Simulation summary

compound; symmetry; functional; remark; enthalpy of mixing ΔH_mix from the I4̄2d end members AgAlS₂ and AgAlO₂ [meV atom⁻¹]
Al₂Ag₂S₃O; #5; hybrid DFT (HSE06); doubtful: the cell and its end members may not have kept one structure; 17.20